First-principles data

* MgCoTeO<sub>6</sub> [P312]: r2SCAN+U Co 3d electron count per atom (filled states) 6.9, cobalt 3d band centre (filled states only, valence band top at zero) -3.64 eV, Te 5s electron count per atom (filled states) 0.7, tellurium 5s band centre (filled states only, valence band top at zero) -9.47 eV, Te 5p electron count per atom (filled states) 1.2, tellurium 5p band centre (filled states only, valence band top at zero) -5.51 eV
* Ba<sub>2</sub>SrGa<sub>2</sub>O<sub>6</sub> [I4/mmm]: r2SCAN Ba 5p electron count per atom (filled states) 5.9, barium 5p band centre (filled states only, valence band top at zero) -10.92 eV, Ga 4s electron count per atom (filled states) 0.6, gallium 4s band centre (filled states only, valence band top at zero) -5.94 eV, Ga 4p electron count per atom (filled states) 0.8, gallium 4p band centre (filled states only, valence band top at zero) -3.49 eV
* Tl<sub>2</sub>B<sub>2</sub>S<sub>5</sub> [Cmcm]: r2SCAN+rVV10 Tl 6s electron count per atom (filled states) 1.9, thallium 6s band centre (filled states only, valence band top at zero) -3.88 eV, Tl 6p electron count per atom (filled states) 0.9, B 2p electron count per atom (filled states) 2.3, S 3p electron count per atom (filled states) 4.3, sulfur 3p band centre (filled states only, valence band top at zero) -3.07 eV
* AgCrTiSe4 [Ima2]: r2SCAN Ag 4d electron count per atom (filled states) 9.8, silver 4d band centre (filled states only, valence band top at zero) -3.99 eV, Cr 3d electron count per atom (filled states) 4.7, chromium 3d band centre (filled states only, valence band top at zero) -2.41 eV, Ti 3d electron count per atom (filled states) 2.6, titanium 3d band centre (filled states only, valence band top at zero) -2.99 eV
* Sc<sub>4</sub>PdCu<sub>2</sub>Al [R-3m]: r2SCAN Al 3p electron count per atom (filled states) 2.8, Al 3p-band center vs. E<sub>F</sub> (occupied states) -2.28 eV
* ordered Cs<sub>0.25</sub>K<sub>0.25</sub>Na<sub>0.5</sub>Li<sub>3</sub>SiO<sub>4</sub> [I4/m]: r2SCAN Cs 5p electron count per atom (filled states) 5.9, cesium 5p band centre (filled states only, valence band top at zero) -6.96 eV, K 3p electron count per atom (filled states) 5.9, potassium 3p band centre (filled states only, valence band top at zero) -11.90 eV, Si 3p electron count per atom (filled states) 0.9, silicon 3p band centre (filled states only, valence band top at zero) -3.42 eV
* ordered Ga<sub>0.7</sub>Al<sub>0.3</sub> [C2/m]: r2SCAN Ga 4s electron count per atom (filled states) 1.2, Ga 4s-band center vs. E<sub>F</sub> (occupied states) -5.42 eV, Ga 4p electron count per atom (filled states) 1.9, Ga 4p-band center vs. E<sub>F</sub> (occupied states) -4.53 eV, Al 3p electron count per atom (filled states) 1.8, Al 3p-band center vs. E<sub>F</sub> (occupied states) -4.86 eV
* Mn4Fe2P3 [Amm2]: r2SCAN Mn 3d electron count per atom (filled states) 5.8, Mn 3d-band center vs. E<sub>F</sub> (occupied states) -2.67 eV, Fe 3d electron count per atom (filled states) 6.7, Fe 3d-band center vs. E<sub>F</sub> (occupied states) -2.99 eV, P 3p electron count per atom (filled states) 3.9, P 3p-band center vs. E<sub>F</sub> (occupied states) -5.31 eV
* La3AuAl3Sn2 [P-62m]: r2SCAN Al 3p electron count per atom (filled states) 2.1, Al 3p-band center vs. E<sub>F</sub> (occupied states) -3.01 eV, Sn 5s electron count per atom (filled states) 1.3, Sn 5s-band center vs. E<sub>F</sub> (occupied states) -7.48 eV, Sn 5p electron count per atom (filled states) 2.7, Sn 5p-band center vs. E<sub>F</sub> (occupied states) -2.26 eV
* PdPtCu2 [R3m]: r2SCAN Pd 4d electron count per atom (filled states) 9.4, Pd 4d-band center vs. E<sub>F</sub> (occupied states) -2.79 eV, Pt 5d electron count per atom (filled states) 9.1, Pt 5d-band center vs. E<sub>F</sub> (occupied states) -3.49 eV, Cu 3d electron count per atom (filled states) 9.8, Cu 3d-band center vs. E<sub>F</sub> (occupied states) -2.26 eV
* La<sub>2</sub>Au<sub>3</sub>Si<sub>3</sub> [Pmmn]: r2SCAN Si 3p electron count per atom (filled states) 3.1, Si 3p-band center vs. E<sub>F</sub> (occupied states) -3.29 eV
* Ca<sub>2</sub>LaNi<sub>4</sub>In<sub>2</sub> [C2/m]: r2SCAN La 5d electron count per atom (filled states) 2.2, La 5d-band center vs. E<sub>F</sub> (occupied states) -2.35 eV, La 4f electron count per atom (filled states) 0.2, La 4f-band center vs. E<sub>F</sub> (occupied states) -1.60 eV, Ni 3d electron count per atom (filled states) 9.0, Ni 3d-band center vs. E<sub>F</sub> (occupied states) -1.59 eV
* C14H13Cl2NO2S [P-1]: r2SCAN+rVV10 N 2p electron count per atom (filled states) 3.9, nitrogen 2p band centre (filled states only, valence band top at zero) -5.28 eV, S 3p electron count per atom (filled states) 1.5, sulfur 3p band centre (filled states only, valence band top at zero) -7.35 eV, Cl 3p electron count per atom (filled states) 5.0, chlorine 3p band centre (filled states only, valence band top at zero) -3.15 eV
* CH<sub>4</sub>N<sub>6</sub> [P2<sub>1</sub>/c]: r2SCAN+rVV10 C 2p electron count per atom (filled states) 2.0, carbon 2p band centre (filled states only, valence band top at zero) -6.61 eV, H 1s electron count per atom (filled states) 0.5, hydrogen 1s band centre (filled states only, valence band top at zero) -7.36 eV, N 2p electron count per atom (filled states) 3.5, nitrogen 2p band centre (filled states only, valence band top at zero) -4.76 eV
* BaLaMnNbO6 [P1]: r2SCAN+U Ba 5p electron count per atom (filled states) 5.9, barium 5p band centre (filled states only, valence band top at zero) -11.58 eV, La 5d electron count per atom (filled states) 1.2, lanthanum 5d band centre (filled states only, valence band top at zero) -3.86 eV, La 4f electron count per atom (filled states) 0.2, lanthanum 4f band centre (filled states only, valence band top at zero) -2.96 eV
* Ba<sub>6</sub>In<sub>2</sub>O [Fm-3m]: r2SCAN O 2p electron count per atom (filled states) 5.3, O 2p-band center vs. E<sub>F</sub> (occupied states) -4.41 eV
* Rb<sub>2</sub>LaUSe<sub>4</sub> [P2/m]: r2SCAN+rVV10 U 5f electron count per atom (filled states) 3.2, uranium 5f band centre (filled states only, valence band top at zero) -0.28 eV, Se 4p electron count per atom (filled states) 4.8, selenium 4p band centre (filled states only, valence band top at zero) -3.21 eV
* AuAs<sub>2</sub>Te [P2/m]: r2SCAN Au 5d electron count per atom (filled states) 9.5, Au 5d-band center vs. E<sub>F</sub> (occupied states) -4.89 eV, As 4s electron count per atom (filled states) 1.8, As 4s-band center vs. E<sub>F</sub> (occupied states) -10.92 eV, As 4p electron count per atom (filled states) 3.4, As 4p-band center vs. E<sub>F</sub> (occupied states) -3.66 eV
* RbLiThO<sub>3</sub> [Cmcm]: r2SCAN O 2p electron count per atom (filled states) 4.9, oxygen 2p band centre (filled states only, valence band top at zero) -1.43 eV
* Ba10CuRu4O20 [I4/m]: r2SCAN+U Ba 5p electron count per atom (filled states) 5.9, barium 5p band centre (filled states only, valence band top at zero) -12.15 eV, Cu 3d electron count per atom (filled states) 9.2, copper 3d band centre (filled states only, valence band top at zero) -4.60 eV, Ru 4d electron count per atom (filled states) 5.7, ruthenium 4d band centre (filled states only, valence band top at zero) -4.37 eV
* Fe3GaAl2 [Pmmm]: r2SCAN Al 3p electron count per atom (filled states) 2.4, Al 3p-band center vs. E<sub>F</sub> (occupied states) -4.19 eV
* La4AlSbN [Cmcm]: r2SCAN+rVV10 La 5d electron count per atom (filled states) 1.9, La 5d-band center vs. E<sub>F</sub> (occupied states) -2.04 eV, La 4f electron count per atom (filled states) 0.2, La 4f-band center vs. E<sub>F</sub> (occupied states) -1.90 eV, Al 3p electron count per atom (filled states) 2.2, Al 3p-band center vs. E<sub>F</sub> (occupied states) -1.08 eV
* Li<sub>3</sub>MnCr<sub>2</sub>Se<sub>6</sub> [C2/m]: r2SCAN Mn 3d electron count per atom (filled states) 5.3, Mn 3d-band center vs. E<sub>F</sub> (occupied states) -3.41 eV, Cr 3d electron count per atom (filled states) 4.7, Cr 3d-band center vs. E<sub>F</sub> (occupied states) -2.40 eV, Se 4p electron count per atom (filled states) 4.9, Se 4p-band center vs. E<sub>F</sub> (occupied states) -2.97 eV
* Zr<sub>13</sub>In<sub>3</sub> [Amm2]: r2SCAN Zr 4d electron count per atom (filled states) 3.1, Zr 4d-band center vs. E<sub>F</sub> (occupied states) -1.32 eV, In 5s electron count per atom (filled states) 1.1, In 5s-band center vs. E<sub>F</sub> (occupied states) -6.05 eV, In 5p electron count per atom (filled states) 2.4, In 5p-band center vs. E<sub>F</sub> (occupied states) -2.26 eV
* MgAgAu<sub>2</sub> [I4/mmm]: r2SCAN Ag 4d electron count per atom (filled states) 9.9, Ag 4d-band center vs. E<sub>F</sub> (occupied states) -5.01 eV, Au 5d electron count per atom (filled states) 9.8, Au 5d-band center vs. E<sub>F</sub> (occupied states) -4.73 eV
* Ba<sub>2</sub>Sr<sub>3</sub>Al<sub>5</sub>Sn [P-6m2]: r2SCAN Ba 5p electron count per atom (filled states) 6.0, Ba 5p-band center vs. E<sub>F</sub> (occupied states) -14.33 eV, Al 3p electron count per atom (filled states) 2.6, Al 3p-band center vs. E<sub>F</sub> (occupied states) -2.28 eV, Sn 5s electron count per atom (filled states) 1.7, Sn 5s-band center vs. E<sub>F</sub> (occupied states) -6.57 eV
* C6H14Cl2Na2O9S2 [C2/c]: r2SCAN+rVV10 H 1s electron count per atom (filled states) 0.6, hydrogen 1s band centre (filled states only, valence band top at zero) -5.20 eV, C 2p electron count per atom (filled states) 2.9, carbon 2p band centre (filled states only, valence band top at zero) -4.65 eV, O 2p electron count per atom (filled states) 4.9, oxygen 2p band centre (filled states only, valence band top at zero) -2.58 eV
* SrLaCuO4 [I4mm]: r2SCAN O 2p electron count per atom (filled states) 5.0, oxygen 2p band centre (filled states only, valence band top at zero) -2.44 eV
* Fe<sub>2</sub>Al [Pnma]: r2SCAN Fe 3d electron count per atom (filled states) 6.8, Fe 3d-band center vs. E<sub>F</sub> (occupied states) -2.68 eV, Al 3p electron count per atom (filled states) 2.6, Al 3p-band center vs. E<sub>F</sub> (occupied states) -3.87 eV
* K<sub>3</sub>Cu<sub>3</sub>Nb<sub>2</sub>S<sub>8</sub> [C2/c]: r2SCAN+rVV10 K 3p electron count per atom (filled states) 6.0, potassium 3p band centre (filled states only, valence band top at zero) -13.54 eV, Cu 3d electron count per atom (filled states) 9.6, copper 3d band centre (filled states only, valence band top at zero) -2.01 eV, Nb 4d electron count per atom (filled states) 4.1, S 3p electron count per atom (filled states) 4.7
* MgIrSn [F-43m]: r2SCAN Ir 5d electron count per atom (filled states) 8.5, Ir 5d-band center vs. E<sub>F</sub> (occupied states) -2.51 eV, Sn 5s electron count per atom (filled states) 1.6, Sn 5s-band center vs. E<sub>F</sub> (occupied states) -7.87 eV, Sn 5p electron count per atom (filled states) 2.9, Sn 5p-band center vs. E<sub>F</sub> (occupied states) -3.47 eV
* TaRu<sub>3</sub>Al<sub>2</sub> [P4/mmm]: r2SCAN Ta 5d electron count per atom (filled states) 3.7, Ta 5d-band center vs. E<sub>F</sub> (occupied states) -3.49 eV, Ru 4d electron count per atom (filled states) 7.5, Ru 4d-band center vs. E<sub>F</sub> (occupied states) -2.52 eV, Al 3p electron count per atom (filled states) 2.1, Al 3p-band center vs. E<sub>F</sub> (occupied states) -3.68 eV